Q: What does r2SCAN+rVV10 give for isolated Pb atom on defective free-standing ML 1T-SnS2 (one V_S, upper S sublayer) (where it lands from below)?
A: The Bader charge of Pb is 1.05 e, the m_Hirshfeld(Pb) is 0.00 Bohr magnetons, the total spin moment of the cell is 0.0 Bohr magnetons and the shortest Pb-S distance is 2.60 angstrom.